First-principles data

amorphous InGaZnO$_{4}$ with a low mass density of 5.53 g cm⁻³, Ga atom (bonded to 4 O at 1.80 to 1.89 Å) (the higher in coupling of 2 such), quenched structure 5, no defects; LAK on r2SCAN geometries (remark: such values missed their lab check; a learned potential made the glass); gallium-71 quadrupolar coupling C_Q 24.6 MHz
amorphous Ga$_{2}$O$_{3}$, Ga atom (bonded to 5 O at 1.90 to 1.97 Å) (the lower in coupling of 2 such), quenched structure 2, no defects; LAK on r2SCAN geometries (remark: such values missed their lab check; a learned potential made the glass); gallium-71 quadrupolar coupling C_Q 16.1 MHz
amorphous InGaO_x (In/Ga = 1/1), Ga atom (bonded to 5 O; to 4 O without the defect; 2.78 Å from the defect) at an O vacancy (charge +2; the missing O was bonded to 2 In and 1 Ga; nearest metals In at 2.2 Å, In at 2.4 Å, Ga at 2.8 Å, Ga at 3.1 Å and Ga at 3.4 Å); HSE06 on r2SCAN geometries (remark: such values missed their lab check; a learned potential made the glass; includes a lasting rearrangement of the glass; the sign means little, as η is near 1); gallium-71 quadrupolar coupling C_Q -21.2 MHz
a-InGaZnO (In:Ga:Zn = 1:2:1), Ga atom (bonded to 4 O at 1.85 to 1.89 Å), quenched structure 2, no defects; LAK on r2SCAN geometries (remark: such values missed their lab check; a learned potential made the glass); gallium-71 quadrupolar coupling C_Q 14.2 MHz
a-InGaZnO (In:Ga:Zn = 2:2:1), Ga atom (bonded to 5 O at 1.87 to 2.08 Å), quenched structure 1, no defects; r2SCAN with semicore states (remark: such values missed their lab check; a learned potential made the glass); gallium-71 quadrupolar coupling C_Q 12.9 MHz
a-InGaZnO (In:Ga:Zn = 1:3:2), Ga atom (bonded to 4 O; 3.72 Å from the defect) at an O vacancy holding one H (charge -1; as H on metal; the missing O was bonded to 2 In and 1 Ga; nearest metals Ga at 1.8 Å, In at 1.8 Å, In at 2.0 Å, Ga at 3.2 Å and Ga at 3.2 Å); LAK on r2SCAN geometries (remark: such values missed their lab check; a learned potential made the glass; it may ionize in a larger cell; metals trap two of the electrons, and in HSE06 such forms are almost never as stable as charge +1); gallium-71 quadrupolar coupling C_Q -14.1 MHz
amorphous Ga-Zn oxide (Ga:Zn = 1:1), Ga atom (bonded to 4 O; 2.98 Å from the defect) at an O vacancy (charge +2; the missing O was bonded to 1 Ga and 3 Zn; nearest metals Ga at 2.1 Å, Zn at 2.2 Å, Zn at 2.2 Å, Zn at 2.2 Å and Ga at 3.0 Å); LAK on r2SCAN geometries (remark: such values missed their lab check; a learned potential made the glass; includes a lasting rearrangement of the glass); gallium-71 quadrupolar coupling C_Q 12.0 MHz
amorphous In-Ga-Zn oxide (In:Ga:Zn = 2:1:1), Ga atom (bonded to 4 O; 2.31 Å from the defect) at an O vacancy (charge +2; the missing O was bonded to 1 In and 2 Ga; nearest metals Ga at 2.3 Å, In at 2.5 Å, Ga at 2.6 Å, In at 3.1 Å and In at 3.6 Å); r²SCAN (remark: such values missed their lab check; a learned potential made the glass); gallium-71 quadrupolar coupling C_Q 22.5 MHz; asymmetry parameter η of the electric field gradient tensor 0.56
amorphous InGaO_x (In/Ga = 1/5), Ga atom (bonded to 4 O; 3.39 Å from the defect) at an O vacancy holding one H (charge -1; as H on metal; the missing O was bonded to 1 In and 2 Ga; nearest metals Ga at 1.9 Å, In at 2.0 Å, Ga at 2.4 Å, Ga at 3.4 Å and Ga at 3.6 Å); LAK on r2SCAN geometries (remark: such values missed their lab check; a learned potential made the glass; metals trap two of the electrons, and in HSE06 such forms are almost never as stable as charge +1); gallium-71 quadrupolar coupling C_Q 19.0 MHz
amorphous In-Ga-Zn oxide (In:Ga:Zn = 1:4:1), Ga atom (bonded to 4 O at 1.81 to 1.94 Å), defect-free, quenched sample 1; LAK on r2SCAN geometries (remark: such values missed their lab check; a learned potential made the glass); gallium-71 quadrupolar coupling C_Q 26.1 MHz
a-InGaZnO (In:Ga:Zn = 1:1:2), Ga atom (bonded to 4 O at 1.83 to 1.86 Å), quenched structure 5, no defects; LAK on r2SCAN geometries (remark: such values missed their lab check; a learned potential made the glass); gallium-71 quadrupolar coupling C_Q 7.9 MHz
amorphous Ga-Zn oxide (Ga:Zn = 1:5), Ga atom (bonded to 4 O; 3.73 Å from the defect) at interstitial H (charge -1; as a hydroxyl; nearest metals Ga at 2.4 Å, Zn at 2.5 Å, Zn at 2.5 Å, Zn at 2.6 Å and Zn at 3.0 Å); LAK on r2SCAN geometries (remark: such values missed their lab check; a learned potential made the glass; it may ionize in a larger cell; metals trap two of the electrons, and in HSE06 such forms are almost never as stable as charge +1; includes a lasting rearrangement of the glass); gallium-71 quadrupolar coupling C_Q -19.2 MHz